An O atom (bonded to 2 In, 1 Ga and 1 Zn; 3.13 Å from the defect) at an O vacancy holding one H (charge +1; as H on metal; the missing O was bonded to 2 In and 1 Zn; nearest metals In at 2.0 Å, In at 2.2 Å, Zn at 2.6 Å, Ga at 3.4 Å and Ga at 3.6 Å) in InGaZnO4 in the amorphous state was studied in HSE06 on r2SCAN geometries (remark: such values missed their lab check; a learned potential made the glass; includes a lasting rearrangement of the glass; the sign means little, as η is near 1), where its ¹⁷O QCC (C_Q) equals 3.32 MHz.